Calculated properties

## Al(CH3CH(CH2)CH3)2(dmap) adsorbed on Al/Cu-terminated η2-CuAl(001) (axes b < c < a), dmap: 1-dimethylamino-2-propoxide
rev-vdW-DF2 results
remark: this method missed its lab check on binding energies
harmonic free energy of adsorption at 10 Pa (200 °C): -0.73 eV
harmonic free energy of adsorption at 10 Pa (300 °C): -0.41 eV
harmonic free energy of adsorption at 10 Pa (400 °C): -0.10 eV

## AlH(CH3)I on the (101) face of Al/Cu-terminated θ-CuAl2
optB88-vdW//rev-vdW-DF2 results
remark: the same calculation in rev-vdW-DF2 missed its lab check on binding energies
harmonic free energy of adsorption at 10 Pa (200 °C): -0.27 eV
harmonic free energy of adsorption at 10 Pa (300 °C): 0.00 eV
harmonic free energy of adsorption at 10 Pa (400 °C): 0.27 eV